First-principles data

crystal  case  method  remark  binding energy (positive if bound) relative to a free H atom and a free F atom (charge +2 before and after) [eV]  binding energy (positive if bound) relative to a free H atom and a free F atom (Fermi level at the VBM of amorphous InGaZnO4) [eV]  binding energy (positive if bound) relative to a free H atom and a free F atom (Fermi level at mid-gap of amorphous InGaZnO4) [eV]  binding energy (positive if bound) relative to a free H atom and a free F atom (Fermi level at the CBM of amorphous InGaZnO4) [eV]
O vacancy plus added H and F near the interface between amorphous Al2O3 and the amorphous InGaZnO4 beneath it  within non-crystalline Al2O3, 1.2 Å from interface no. 1  HISS  one site in one model; includes a wider rearrangement of the stack; a lower structure may be missing; not checked against measurements  7.13  7.13  7.13  7.13